Simulation summary

Se1 Te1 Y1 (No. 129) by optB86b-vdW -> magnetic moment 0.0 μB/atom